| Compound | Symmetry | System | Method | Remark | Result |
|---|---|---|---|---|---|
| HfTaV | Imma | - | PBEsol | - | density of states within about 0.2 eV of the Fermi level 2.075 states/eV per atom; shear modulus (Hill average) 21.40 GPa; Young's modulus (Hill average) 61.47 GPa; Drude plasma energy (mean over directions) 3.913 eV; resistivity times mean free path, ρλ (mean over directions) 7.253 10⁻¹⁶ Ω m²; Poisson's ratio (Hill average) 0.436 |
| PbCd2S3 | Imm2 | +1.5% uniaxial strain along [001] | PBEsol | - | volume 27.7 Å³ per atom |
| AgBTeSe | I2_12_12_1 | - | PBEsol | doubtful: the cell and its end members may not have kept one structure | energy of mixing from AgBSe2 and AgBTe2 in the I-42d structure 6.912 meV/atom |
| Sb2S2Se | R-3m | - | HSE06+D3 | - | lattice constant a 3.915 Å; lattice constant c 28.66 Å; density 5.063 g/cm³; mean distance to the nearest neighbour 2.714 Å |
| VW | Pm-3m | - | r2SCAN | - | volume 14.4 Å³ per atom |
| WTi5C6 | P-6m2 | - | r2SCAN | - | density of states within about 0.4 eV of the Fermi level 0.357 states/eV per atom |
| RbGeH3 | P2_1/m | - | HISS | - | computed band gap 3.42 eV |
| stannite Cu2CdSnS4 | I-42m | +2.4% uniaxial strain along [001], other dimensions held | PET-OMAD-S (machine-learned potential) | - | lowest optical phonon at the zone centre (negative if imaginary) 64.41 cm⁻¹ |
| NaK2I3 | I4/mmm | - | r2SCAN | - | electron effective mass 0.33 electron masses |
| Sr2Sc3InO8 | Cm | +0.75% biaxial strain in the (100) plane | SevenNet-0 (machine-learned potential) | - | volume 13.3 Å³ per atom |
| Sn2S3 | C2/m | - | HSE06 | - | density of states within about 0.4 eV of the Fermi level 0.334 states/eV per atom |
| Rb2KTeH | P4/mmm | - | vdW-DF2 | - | volume 35.3 Å³ per atom |